Calculated properties

## Hf2TiSSe5 (space group P3m1)
DFT (LDA) results
remark: doubtful: it includes the strain energy of another functional's geometry
enthalpy of formation: -1.37 eV per atom

## TiFe5 (space group F-43m)
vdW-DF-cx results
remark: doubtful: it includes the strain energy of another functional's geometry
enthalpy of formation: -0.11 eV per atom

## ordered Zr0.5Ti0.5SeTe (space group P-3m1)
PET-OMAD-S (machine-learned potential) results
remark: doubtful: it includes the strain energy of another functional's geometry
enthalpy of formation: -0.97 eV per atom

## LaPt5As (space group P4/mmm)
OFR2 results
enthalpy of formation: -0.60 eV per atom

## ordered Cs1.5Na1.5Bi (space group P3m1)
MACE-MPA-0 (machine-learned potential) results
enthalpy of formation: -0.36 eV per atom

## ordered Na0.5Li0.5SnCl3 (space group R3)
DFT-PBEsol results
enthalpy of formation: -1.36 eV per atom

## MoRu8 (space group I4/mmm)
MS-PBEl results
remark: doubtful: it includes the strain energy of another functional's geometry
enthalpy of formation: 0.10 eV per atom

## MgB2O4 (magnesium metaborate) (space group I4/m)
DFT-PBEsol results
enthalpy of formation: -2.48 eV per atom